DFT results

Compound, Case, Method, Remark, Result
pristine Ru(0001), "band of the skeletal bend at N bonded to two C, Ru and Ta (mixed with the Ta-N stretch of N bonded to two C, Ru and Ta; rock of CH3 bonded to N; the higher in wavenumber of 2 such; 2 modes per cell) at the reacting site after the step Ta(NMe2)5 → Ta(NMe2)4* + NMe2*, supercell cross-section 1.0 nm²", r2SCAN+rVV10, not checked against measurements; the product may have lower forms, out-of-plane IR intensity per cell 0.4 km/mol
α-cristobalite SiO₂(101) surface with 4.9 single silanol groups per nm², "band of the O-H stretch of weakly hydrogen-bonded OH bonded to Si (the lower in wavenumber of 2 such; one mode per cell) at the reacting site after the step O-MoOCl3* + H2O → O-MoOCl2(OH)* + HCl (earlier: MoOCl4 binds at O-H and loses Cl as HCl), supercell cross-section 1.6 nm²", r2SCAN+rVV10, not checked against measurements; the product may have lower forms, out-of-plane IR intensity per cell 130 km/mol
amorphous InGaZnO4 with 6.9 OH per nm², "band of the O-H stretch of weakly hydrogen-bonded OH bonded to Ga (one mode per cell) at the reacting site after the step O-HfCl3* + H2O → O-HfCl2(OH)* + HCl (earlier: HfCl4 binds at O-H and loses Cl as HCl), 1.2 nm² cell", PBEsol, "not checked against measurements; one small patch, and a learned potential made the glass; other bonds also changed, which the equation doesn't show; the product may have lower forms", out-of-plane IR intensity per cell 29 km/mol
Si(110):H with one H on every atop site, "band of the umbrella of CH3 bonded to Si (3 modes per cell) at the reacting site after the step Si-H* + SiMe3(NMe2) → Si-SiMe3* + HNMe2, supercell cross-section 1.3 nm²", rev-vdW-DF2, not checked against measurements; the product may have lower forms, out-of-plane IR intensity per cell 3.8 km/mol
hydroxyl-terminated α-Al₂O₃(0001) (15.3 μ-OH/nm²), "band of the Al-O stretch of OH bonded to two Al and Ru (2 modes per cell) at the reacting site after the step O-H* + Ru(EtCp)2 → O-Ru(EtCp)* + EtCpH, supercell cross-section 1.4 nm²", PBEsol, "not checked against measurements; the product may have lower forms; less sure, as it couples to atoms that were held; rough, from few k-points", per-cell infrared absorption intensity summed over x and y in the surface plane 590 km/mol
"AlN(10-10), with one OH on each top Al and one H on each top N", "band of the O-H stretch of OH bonded to Al (one mode per cell) at the reacting site after the step O-H* + HfCl4 → O-HfCl3* + HCl, 0.9 nm² cell", rev-vdW-DF2, not checked against measurements; the product may have lower forms, out-of-plane IR intensity per cell 40 km/mol
pristine Rh(111), "band of the in-plane vibration of H bonded to three Rh (the lower in wavenumber of 2 such; one mode per cell) at the reacting site before the step F* + H* → HF (earlier: HF dissociates at a bond to H), supercell cross-section 1.0 nm²", rev-vdW-DF2, not checked against measurements, out-of-plane IR intensity per cell 0.0 km/mol
hydroxyl-terminated monoclinic HfO₂(1̄11) with 2.3 terminal and 2.3 bridged OH per nm², "band of the bend of OH bonded to two Hf (the 2nd highest in wavenumber of 4 such; one mode per cell) at the reacting site after the step O-H* + Si(nPr)Cl3 → O-Si(nPr)Cl2* + HCl, supercell cross-section 1.3 nm²", rev-vdW-DF2, not checked against measurements; the product may have lower forms, out-of-plane IR intensity per cell 0.7 km/mol